Calculated properties

Compound  Space group  Functional  Remark  Calculated electronic band gap [eV]
InNbF6  R-3m  r2SCAN  -  3.97
C14H14F3NO2  P-1  HSE06  -  5.29
RbLuCuSe$_3$  Cmcm  HSE06  -  0.00
Ac$_2$FeNpO$_8$  P$\bar{1}$  HSE06  -  2.24
Sr$_2$PtAs$_2$  C2/m  HSE06  -  0.00
Tl$_2$Mg(CO$_3$)$_2$  R$\bar{3}$  HSE06  -  3.59
groatite (NaCaMn$_2$(HPO$_4$)$_2$(PO$_4$))  -  HSE06  -  5.29
Pt$_2$Ag$_8$Au  C2/m  r2SCAN  -  0.00
C12H12Cl2N4O4Pd  Cc  HSE06  -  3.18
K$_2$CeMgTe$_4$  P2/m  HSE06  -  1.31
Ce2SCl4  C2/c  HSE06  -  4.12
Rb$_3$PmHo$_2$Se$_6$  C2/m  HSE06  4f levels left out  2.69